Computed values

crystal  case  functional  remark  number of contacts from film Al to electrode O, normalized by interface area [per nm²]  shortest Al(film)–O(electrode) distance [Å]  average Al(film)–O(electrode) contact distance [Å]  number of contacts from film Sc to electrode O, normalized by interface area [per nm²]  shortest Sc(film)–O(electrode) distance [Å]  average Sc(film)–O(electrode) contact distance [Å]
a shorted capacitor of wurtzite Al0.67Sc0.33N (0001) between NbO2-ended SrNbO3(001) electrodes  8 cation planes thick, ordered alloy with zigzag chains of the rarer cation, cubic perovskite SrNbO3 strained to fit the film, abrupt single-domain model, polarity named as it started, at the interface that the polarization points toward  r2SCAN+rVV10  not checked against measurements; the film didn't stay uniform, so its phase and any polarization are only the starting ones  4.8  1.86  1.88  4.8  2.19  2.27